DFT results

With LDA, we obtain for NaCdP (P63/mmc) a lowest ω_opt(Γ) (< 0 if imaginary) of -68.08 cm-1. With r2SCAN, we obtain for Mg4ZrAg (#123) a lowest ω_opt(Γ) (< 0 if imaginary) of 74.64 cm-1. With SCAN, we obtain for InAuZrCl6 (#156) a conduction-band effective mass of 0.64 m₀. Calculations on TiClI3 (P63mc) (at 6 GPa) with r2SCANh yield a calculated E_gap of 2.02 eV. With PET-OMAD-S (machine-learned potential), we obtain for PdAl2Se4 (#121) an average volume per atom of 22.8 Å³/atom. Calculations on Ba2SrZnS4 (#10) with r2SCAN (remark: doubtful) yield a mh* (harmonic average over directions) of 0.585 m₀. Calculations on potassium tellurate (#139) with PBEsol yield an elastic stiffness coefficient c13 of 26.27 GPa, an elastic stiffness coefficient c33 of 100.6 GPa, an elastic stiffness coefficient c44 of 20.16 GPa, a Poisson's ratio (Voigt–Reuss–Hill average) of 0.251, a polycrystalline longitudinal sound velocity of 5.424 km s⁻¹ and a polycrystalline shear wave velocity of 3.128 km s⁻¹. With PBEsol, we obtain for Sc2Ru3Pt (#166) a ρ of 10.08 g/cm³, a mean nearest-neighbor separation of 2.698 Å, a unit cell dimension a of 5.064 Å, a c lattice constant of 13.08 Å and a mean bond length between the Sc site and its 16 nearest neighbours of 3.058 Å. With LDA, we obtain for RuCoAl (#63) (+1.6% (001) biaxial strain) a magnetic moment per atom of 0.64 μ_B/atom. Calculations on Ga2AlP3 (#156) with r2SCAN (remark: without LO-TO splitting) yield a highest optical phonon frequency at Γ of 469 cm-1. With r2SCAN+D4, we obtain for Cs2KOI (#123) a calculated E_gap of 0.84 eV. With HSE06, we obtain for ordered Cs0.4Li0.6I (#12) a calculated minimum direct band gap of 5.104 eV. With HSE06, we obtain for ScIrSn (#216) an elastic stiffness coefficient c44 of 31.34 GPa, a Poisson's ratio (Voigt–Reuss–Hill average) of 0.368, a polycrystalline longitudinal sound velocity of 4.376 km s⁻¹, a polycrystalline shear wave velocity of 2.000 km s⁻¹ and a ΘD (elastic) of 242.7 K. With vdW-DF-C09, we obtain for Ag2FeVS4 (#38) (in the unit cell of Ag2FeSnS4) a highest spin magnetic moment among all atomic sites of 3.167 μ_B. Calculations on BaFe2SbAs (#107) with HSE06 (remark: doubtful: a missing or small moment may come from starting with too little spin, or none) yield a bulk modulus K of 69 GPa. With r2SCAN, we obtain for Li2NaTaS4 (#111) (+4.5% (001) biaxial strain) a calculated minimum direct band gap of 3.737 eV. With PBEsol, we obtain for ordered Zr0.5Ti0.5Zn2 (#216) a magnetic moment per atom of 0.33 μ_B/atom. Calculations on LiTiRhSn (#216) with PBEsol (remark: doubtful) yield a mh* (harmonic average over directions) of 1.091 m₀. Calculations on TiGeO4 (#119) (-2.4% (110) biaxial strain) with HSE06 yield a calculated E_gap of 4.08 eV. Calculations on SnSiO4 (Cmmm) (+3% biaxial strain in the (010) plane, other dimensions held) with MACE-MPA-0 (machine-learned potential) yield a strain energy of 36.52 meV per atom and an average in-plane stress (tensile positive) of 17.62 GPa. With optPBE-vdW, we obtain for CdAs2 (I4122) (-4.5% biaxial strain in the (110) plane) a lowest ω_opt(Γ) (< 0 if imaginary) of 33.75 cm-1. Calculations on ordered Sr0.25Ca0.75Hg2 (#8) with r2SCAN (remark: doubtful: the reference from which the result counts may be unsound) yield an energy relative to the composition-weighted average of CaHg2 and SrHg2 in their Imma forms of 7.464 meV per atom. With HSE06, we obtain for CaMgLi (I4mm) an average volume per atom of 27.9 Å³/atom. With HSE06, we obtain for LiFeBr4 (#82) (in the unit cell of LiFeCl4) (remark: doubtful: it relaxed to a cell whose proportions differ from the given one's by over 8%) a highest spin magnetic moment among all atomic sites of 4.003 μ_B.